Crystal; Case; Functional; Remark; Reverse barrier height with respect to the products in their adsorbed state [eV]
otherwise H-terminated Si(001)-(2×1) with nonrebonded SB steps; "reaction SiH2CH3* + H* → SiH2* + CH4(g) (elimination from an adsorbed fragment; the group's CH3 leaves with the other site's H) at two neighbouring atoms of a step's edge (Si-SiH2CH3 and Si-H), surface cell area 4.73 nm²"; rev-vdW-DF2//r2SCAN+rVV10; "not checked against measurements; the path's product lies well above the lowest"; 0.75